At the GAM level, the (100) surface plane of ScCuB (scandium copper boride) in Cmcm, #63 (6.8 Å thick film) shows a density of electronic states g(E) within roughly 0.2 eV on either side of the Fermi level of 0.675 states/eV per atom. According to GGA-PBEsol, the (110) surface plane of Hf₅RuRh₄ intermetallic in P4/mmm, #123 (4.6 Å thick film) (remark: doubtful) has a density of electronic states g(E) within roughly 0.2 eV on either side of the Fermi level of 0.645 states/eV per atom.